Calculated properties

La2TiScO6 (lanthanum titanium scandium oxide) (space group P4/mmm) by r2SCAN meta-GGA => electronic DOS in a window of about ±0.2 eV centered on the Fermi energy 0.432 states/eV per atom
Ag3Cu3Sn2 intermetallic (space group Pm), (001) in-plane biaxial strain of +1.5% by DFT (PBE) => electronic DOS in a window of about ±0.2 eV centered on the Fermi energy 0.247 states/eV per atom
rhenium(VI) chloride (space group R-3), -1% axial strain in the [0001] direction by rev-vdW-DF2 => electronic DOS in a window of about ±0.2 eV centered on the Fermi energy 0.623 states/eV per atom, spin polarization near the Fermi level 69.01 %, largest local spin magnetic moment μ_spin 0.772 μ_B, strain-induced change in total energy 0.428 meV per atom, longitudinal stress in uniaxial tension (+) or compression (−) -0.387 GPa
Pd2RuNiGe2 (palladium ruthenium nickel germanide) (space group P-6m2), 2.5 GPa by RPBE => electronic DOS in a window of about ±0.2 eV centered on the Fermi energy 0.543 states/eV per atom
MoPtTe4 (molybdenum platinum telluride) (space group P2/m) by DFT-LDA => electronic DOS in a window of about ±0.2 eV centered on the Fermi energy 0.683 states/eV per atom
ordered CdSe0.5Te0.5 (space group P-6m2) by DFT (PBEsol) => electronic DOS in a window of about ±0.2 eV centered on the Fermi energy 0.161 states/eV per atom, average electron speed at the Fermi level 3.819 10⁵ m/s
ordered In0.5Ga0.5As0.5Sb0.5 (space group R3m) by DFT-LDA => electronic DOS in a window of about ±0.2 eV centered on the Fermi energy 0.111 states/eV per atom
GePt3Si3Zr (space group Pm), 12 GPa by DFT-LDA => electronic DOS in a window of about ±0.2 eV centered on the Fermi energy 0.385 states/eV per atom
L21-AlNi2Ti by DFT-LDA => electronic DOS in a window of about ±0.2 eV centered on the Fermi energy 0.841 states/eV per atom, average electron speed at the Fermi level 2.938 10⁵ m/s
delta′-niobium(III) nitride, under biaxial strain of +2.4% in the (0001) plane, other dimensions fixed by TPSS => electronic DOS in a window of about ±0.2 eV centered on the Fermi energy 0.214 states/eV per atom, average electron speed at the Fermi level 4.655 10⁵ m/s
TaSi2CGe2 (space group Imm2) by DFT (PBEsol) => electronic DOS in a window of about ±0.2 eV centered on the Fermi energy 0.326 states/eV per atom
Ag2Bi intermetallic (space group P6/mmm) by DFT (PBE) => electronic DOS in a window of about ±0.2 eV centered on the Fermi energy 0.412 states/eV per atom, average electron speed at the Fermi level 8.488 10⁵ m/s
SiC (space group P63/mmc) by DFT (PBE) => electronic DOS in a window of about ±0.2 eV centered on the Fermi energy 0.107 states/eV per atom
BFeNiP (space group Pm), 4 GPa by DFT (PBEsol) => electronic DOS in a window of about ±0.2 eV centered on the Fermi energy 0.568 states/eV per atom
BCaNSn (space group P4/nmm) by optB88-vdW => electronic DOS in a window of about ±0.2 eV centered on the Fermi energy 0.243 states/eV per atom
PtSSe3V (space group P3m1) by DFT (PBEsol) => electronic DOS in a window of about ±0.2 eV centered on the Fermi energy 0.458 states/eV per atom, spin polarization near the Fermi level 76.68 %, largest local spin magnetic moment μ_spin 1.357 μ_B
Ti4CdAlC2 (space group P-6m2), +0.8% biaxial strain in the (10-10) plane by DFT (PBEsol) => electronic DOS in a window of about ±0.2 eV centered on the Fermi energy 0.528 states/eV per atom, strain-induced change in total energy 1.502 meV per atom, direction-averaged in-plane stress σip (positive for tension) 2.265 GPa
ordered Zr0.5Hf0.5Si (space group Pmmm) by DFT (PBE) => electronic DOS in a window of about ±0.2 eV centered on the Fermi energy 0.464 states/eV per atom, average electron speed at the Fermi level 4.126 10⁵ m/s
VNbO4 (space group Cmmm), at 16 GPa by DFT (PBE) => electronic DOS in a window of about ±0.2 eV centered on the Fermi energy 0.525 states/eV per atom, spin polarization near the Fermi level 80.67 %, largest local spin magnetic moment μ_spin 1.375 μ_B
AlCu intermetallic (space group R-3m), (0001) in-plane biaxial strain of -1% by r2SCAN meta-GGA => electronic DOS in a window of about ±0.2 eV centered on the Fermi energy 0.307 states/eV per atom, average electron speed at the Fermi level 9.296 10⁵ m/s
NiSi (space group Pmmn), +1.5% uniaxial strain along [010] by DFT (PBE) => electronic DOS in a window of about ±0.2 eV centered on the Fermi energy 0.272 states/eV per atom, average electron speed at the Fermi level 5.765 10⁵ m/s
ZrWN2 (space group P-6m2), at 7.5 GPa by DFT (PBEsol) => electronic DOS in a window of about ±0.2 eV centered on the Fermi energy 0.247 states/eV per atom
I2InNbP2 (space group P2/m) by r2SCAN+rVV10 (remark: doubtful) => electronic DOS in a window of about ±0.2 eV centered on the Fermi energy 0.486 states/eV per atom
Ge2S2Se3SnTe, 2D sheet by r2SCAN meta-GGA => electronic DOS in a window of about ±0.2 eV centered on the Fermi energy 0.201 states/eV per atom
HfIr2NiSi4 (hafnium iridium nickel silicide) (space group Pm) by WC => electronic DOS in a window of about ±0.2 eV centered on the Fermi energy 0.512 states/eV per atom
Sn3Sb2 (space group Pn-3m), +1% biaxial strain in the (001) plane by DFT (PBE) (remark: doubtful: the k-mesh, or the interpolation on it, may be too coarse) => electronic DOS in a window of about ±0.2 eV centered on the Fermi energy 0.322 states/eV per atom
C15 LaMg2 (space group Fd-3m) by MS2 => electronic DOS in a window of about ±0.2 eV centered on the Fermi energy 0.884 states/eV per atom
InGaBi2 (space group R3m), on the lattice of InGaSb2 by DFT (PBEsol) => electronic DOS in a window of about ±0.2 eV centered on the Fermi energy 0.087 states/eV per atom
Ge2MoNbSi2 (space group F222) by rSCAN => electronic DOS in a window of about ±0.2 eV centered on the Fermi energy 0.426 states/eV per atom
ordered Sn0.5Ge0.125Si0.375 (space group Pm) by r2SCAN meta-GGA => electronic DOS in a window of about ±0.2 eV centered on the Fermi energy 0.057 states/eV per atom
IrRhPt6 intermetallic (space group P-6m2), (0001) in-plane biaxial strain of -3.6% by DFT (PBEsol) => electronic DOS in a window of about ±0.2 eV centered on the Fermi energy 1.527 states/eV per atom, strain-induced change in total energy 71.84 meV per atom, direction-averaged in-plane stress σip (positive for tension) -24.33 GPa
copper indium oxide (space group P4mm), 4 GPa by revPBE => electronic DOS in a window of about ±0.2 eV centered on the Fermi energy 0.298 states/eV per atom, average electron speed at the Fermi level 5.576 10⁵ m/s